Computed values

Formula, Symmetry, System, Theory, Elastic shear modulus [GPa], Tensile modulus [GPa]
Be2WMoO8, P3221, -, r²SCAN+U, 21, 43
MoNbN, "P4/nmm, tetragonal", -, r²SCAN, 170.4, 431
YTiGe, P4/nmm, -, PBE, 51, 127
Lu4Ta3Os9, Pm-3m, -, r²SCAN, 111, 286
Ni2NbZr, "Pmma, orthorhombic", -, r²SCAN, 41.7, 116
LuNiO3, Pnma, -, r²SCAN, 93, 243
BiPd4Sb12, "Im-3, cubic", -, r²SCAN, 23, 63
Ir2KGe2, "I4/mmm, tetragonal", -, r²SCAN, 45, 106
ReCa2LiH6, "Fm-3m, cubic", -, r²SCAN, 56.7, 135
UPdO4, "P-1, triclinic", spin polarisation off, r²SCAN, 35, 91
NaNO2, "C2/c, monoclinic", -, r²SCAN, 12.4, 33
Pd2ScSi2, "I4/mmm, tetragonal", -, r²SCAN, 46.2, 125
Rh3ThB, "Pm-3m, cubic", -, r²SCAN, 67, 180
Al2BaAs2O7, "R32, rhombohedral", -, r²SCAN, 26, 68
CaLiN, "P-62m, hexagonal", -, r²SCAN, 47, 120
WCr2MnB4, Imm2, -, PBE, 201, 493
Ni2EuSi2, "I4/mmm, tetragonal", -, PBE, 60, 151
ULiSbO6, "R3, rhombohedral", -, r²SCAN, 68, 164
Co2GeSe3, "P21, monoclinic", -, r²SCAN, 91, 218
Rh2ZrY, "Fm-3m, cubic", -, r²SCAN, 26.3, 74
Y3Ni2RuGa3, P-62m, -, r²SCAN, 36, 97
Hg3Tl2S4, "C2, monoclinic", -, r²SCAN+rVV10, 11, 29
ZnPt2Ni, "P4/mmm, tetragonal", -, r²SCAN, 77.9, 208
GaLiO2, "Pmc21, orthorhombic", -, r²SCAN, 50, 130
TlRbO, "C2/m, monoclinic", -, r²SCAN+rVV10, 14, 36
TiHg2Se2, "P-3m1, trigonal", -, r²SCAN+rVV10, 15, 39
Ru2BaP2, "I4/mmm, tetragonal", -, r²SCAN, 52, 133
PdMg2Eu, "Cmcm, orthorhombic", -, r²SCAN, 22.8, 59
Ag2HgSiTe4, Pmn21, -, r²SCAN+rVV10, 14, 38
LiSrSb, Pnma, -, r²SCAN, 28, 66
Na4CuAuBi2, C2/m, -, r²SCAN+rVV10, 15, 38
InAu5, "R32, rhombohedral", -, r²SCAN, 17, 50